{"compound": "MgMnPdPt", "space_group": "I4̄m2", "method": "r2SCAN meta-GGA", "electric field gradient V_zz at Pt [×10²¹ V/m²]": 12.2, "η of the EFG at Pt": 0.00}
{"compound": "LaY2Zr", "space_group": "R3m", "method": "r2SCAN meta-GGA", "electric field gradient V_zz at La [×10²¹ V/m²]": -10.9, "η of the EFG at La": 0.00, "magnitude of C_Q(La) [MHz]": 54.1, "La NQR frequency ν_NQR (highest line) [MHz]": 11.6, "electric field gradient V_zz at Zr [×10²¹ V/m²]": 9.53, "η of the EFG at Zr": 0.00}
{"compound": "Ir2Cu3", "space_group": "R-3m", "method": "r2SCAN meta-GGA", "electric field gradient V_zz at Ir [×10²¹ V/m²]": 9.33, "η of the EFG at Ir": 0.00, "magnitude of C_Q(Ir) [MHz]": 184, "Ir NQR frequency ν_NQR (highest line) [MHz]": 92.0}
{"compound": "Pd₃Ag₂Au", "space_group": "P2₁/m", "method": "r2SCAN meta-GGA", "electric field gradient V_zz at Au [×10²¹ V/m²]": -3.95, "η of the EFG at Au": 0.41, "magnitude of C_Q(Au) [MHz]": 52.3, "Au NQR frequency ν_NQR (highest line) [MHz]": 26.9}
{"compound": "Ba₃Sr₂Ag₃", "space_group": "Cmcm", "method": "r2SCAN meta-GGA", "electric field gradient V_zz at Sr [×10²¹ V/m²]": 3.03, "η of the EFG at Sr": 0.31, "magnitude of C_Q(Sr) [MHz]": 22.4, "Sr NQR frequency ν_NQR (highest line) [MHz]": 3.70}
{"compound": "CoNi2Pt", "space_group": "I4/mmm", "method": "r2SCAN meta-GGA", "electric field gradient V_zz at Co [×10²¹ V/m²]": 0.56, "magnitude of C_Q(Co) [MHz]": 5.70, "Co NQR frequency ν_NQR (highest line) [MHz]": 1.22}
{"compound": "Ca₂YPt₂", "space_group": "P4/mbm", "method": "r2SCAN meta-GGA", "electric field gradient V_zz at Pt [×10²¹ V/m²]": -22.8, "η of the EFG at Pt": 0.66}
{"compound": "La₃Ni₆Rh₂Pt", "space_group": "R3̄m", "method": "r2SCAN meta-GGA", "electric field gradient V_zz at Pt [×10²¹ V/m²]": -39.4, "η of the EFG at Pt": 0.00}
{"compound": "RhIrPdPt", "space_group": "R3m", "method": "r2SCAN meta-GGA", "electric field gradient V_zz at Pt [×10²¹ V/m²]": 1.29, "η of the EFG at Pt": 0.00}
{"compound": "Ti₆IrP₂", "space_group": "P6̄2m", "method": "r2SCAN meta-GGA", "electric field gradient V_zz at Ir [×10²¹ V/m²]": 45.2, "η of the EFG at Ir": 0.01, "magnitude of C_Q(Ir) [MHz]": 893, "Ir NQR frequency ν_NQR (highest line) [MHz]": 446}
{"compound": "LaZrIr", "space_group": "P4/nmm", "method": "r2SCAN meta-GGA", "electric field gradient V_zz at Ir [×10²¹ V/m²]": 20.3, "η of the EFG at Ir": 0.00, "magnitude of C_Q(Ir) [MHz]": 400, "Ir NQR frequency ν_NQR (highest line) [MHz]": 200}
{"compound": "Ag₁₄AuTe", "space_group": "Amm2", "method": "r2SCAN meta-GGA", "electric field gradient V_zz at Au [×10²¹ V/m²]": -7.87, "η of the EFG at Au": 0.51, "magnitude of C_Q(Au) [MHz]": 104, "Au NQR frequency ν_NQR (highest line) [MHz]": 54.3}
{"compound": "Ta₂CuAu", "space_group": "P4mm", "method": "r2SCAN meta-GGA", "electric field gradient V_zz at Au [×10²¹ V/m²]": -6.98, "η of the EFG at Au": 0.00}
{"compound": "La₈FeRh₂", "space_group": "C2/m", "method": "r2SCAN meta-GGA", "electric field gradient V_zz at Fe [×10²¹ V/m²]": -4.63, "η of the EFG at Fe": 0.25, "electric field gradient V_zz at Rh [×10²¹ V/m²]": -15.0, "η of the EFG at Rh": 0.52}
{"compound": "Ba₃SmIr₂O₉", "space_group": "P6₃/mmc", "method": "r2SCAN meta-GGA", "electric field gradient V_zz at Ir [×10²¹ V/m²]": 31.6, "η of the EFG at Ir": 0.00, "magnitude of C_Q(Ir) [MHz]": 623, "Ir NQR frequency ν_NQR (highest line) [MHz]": 312}
{"compound": "Ir2NbGa", "space_group": "I4/mmm", "method": "r2SCAN meta-GGA", "electric field gradient V_zz at Ir [×10²¹ V/m²]": 0.51, "η of the EFG at Ir": 0.00, "magnitude of C_Q(Ir) [MHz]": 10.1, "Ir NQR frequency ν_NQR (highest line) [MHz]": 5.05}